[MS-PBEl] Y2Mn2CSi2 [C2/m], no spin: density of states within about 0.2 eV of the Fermi level = 0.686 states/eV per atom
[vdW-DF3-opt1] Ge2 In1 La6 [P-62m]: density of states within about 0.2 eV of the Fermi level = 1.172 states/eV per atom
[AM05] antiperovskite Sc3InN [Pm-3m], under uniaxial strain of +1.5% in the [001] direction, other dimensions fixed: density of states within about 0.2 eV of the Fermi level = 0.498 states/eV per atom
[PBEsol] Hf3Al [Pm-3n]: density of states within about 0.2 eV of the Fermi level = 0.973 states/eV per atom, shear modulus (Hill average) = 59.98 GPa, Young's modulus (Hill average) = 153.2 GPa, elastic constant C11 = 222.9 GPa, elastic constant C12 = 60.47 GPa, elastic constant C44 = 48.89 GPa
[HSE06] Ce3Ni2B2N3 [I4/mmm], -0.5% biaxial strain in the (001) plane: density of states within about 0.2 eV of the Fermi level = 0.537 states/eV per atom
[PBEsol] Cu1 Sc1 Ti1 [Cmmm]: density of states within about 0.2 eV of the Fermi level = 1.544 states/eV per atom, spin polarisation near the Fermi level = -8.42 %, shear modulus (Hill average) = 41.77 GPa, Young's modulus (Hill average) = 110.0 GPa, largest spin moment on one atom = 0.097 μB, Poisson's ratio (Hill average) = 0.317
[HSE06+D3(BJ)] Te3Se4 [C2/m], at 3 GPa: density of states within about 0.2 eV of the Fermi level = 0.037 states/eV per atom
[optB88-vdW] Ag9 Cu1 [C2/m], [001] axis strained uniaxially by -1%: density of states within about 0.2 eV of the Fermi level = 0.248 states/eV per atom
[PBEsol] Hf1 N2 V1 Zr1 [Cm]: density of states within about 0.2 eV of the Fermi level = 0.407 states/eV per atom
[r2SCAN] B2 FeSi, [001] axis strained uniaxially by -1%: density of states within about 0.2 eV of the Fermi level = 0.268 states/eV per atom, energy relative to the unstrained cell = 1.461 meV/atom, uniaxial stress, positive in tension = -4.641 GPa
[r2SCAN] Ca2 Cu1 P2 Pd1 [P-6m2], -1% (0001) biaxial strain: density of states within about 0.2 eV of the Fermi level = 0.190 states/eV per atom, energy relative to the unstrained cell = 3.167 meV/atom, mean in-plane stress, positive in tension = -2.604 GPa
[vdW-DF2] Cu1 Na2 S4 Sb1 [Amm2], +1.5% (001) biaxial strain (remark: doubtful): density of states within about 0.2 eV of the Fermi level = 0.711 states/eV per atom
[r2SCAN] Co3 Fe4 Ni1 [I4/mmm]: density of states within about 0.2 eV of the Fermi level = 0.848 states/eV per atom, spin polarisation near the Fermi level = -69.44 %, largest spin moment on one atom = 3.039 μB
[HISS+SOC] Au2 Pt3 Ti1 [Cmmm]: density of states within about 0.2 eV of the Fermi level = 0.352 states/eV per atom
[PBEsol] Cr1 Fe2 Mo1 Ti4 [P4/mmm]: density of states within about 0.2 eV of the Fermi level = 0.928 states/eV per atom, shear modulus (Hill average) = 74.82 GPa, Young's modulus (Hill average) = 198.8 GPa, elastic constant C11 = 289.6 GPa, elastic constant C12 = 167.7 GPa, elastic constant C13 = 127.3 GPa
[LDA] Ir1 Ta9 [C2/m], under uniaxial strain of +2% in the [010] direction, other dimensions fixed: density of states within about 0.2 eV of the Fermi level = 0.931 states/eV per atom